Simulation summary

Formula & Case & Method & Remark & Result \\
\hline
180° domain wall on the (010) plane of Pca2_1 Hf0.625Zr0.375O2 & tetragonal distortion pattern reversed across the wall, polar layers aligned, Pbca-like at the wall, single random configuration of 168 sites & PBEsol on r²SCAN+rVV10 geometries & not checked against measurements & domain wall formation energy per unit area -24 mJ/m²; mean barrier for the wall to move one step, held flat (with oxygen staying in its cation tetrahedron) 550 mJ/m² \\
gas-phase dissociative electron attachment e⁻ + SbH2(iPr) → SbH2⁻ + iPr & - & B2GP-PLYP-D3(BJ)//ωB97X-D3(BJ) & not checked against measurements & thermodynamic threshold (T = 0 K) 0.84 eV \\